Within HSE, the silver bismuth tin telluride AgBiSn3Te5 in R3m is found to have a theoretical least direct gap of 0.42 eV. W(PO4)N in Cmc2_1 was studied in GGA-PBEsol, where its theoretical least direct gap equals 1.50 eV.